{"compound": "rhombohedral ZnBeTe₂(112̄0) surface", "space_group": "R3m", "system": "slab: large", "method": "the study of adsorption in HSE06 (starting from r2SCAN's structures)", "HSE06 adsorption energy of NH₃ [eV]": -1.47}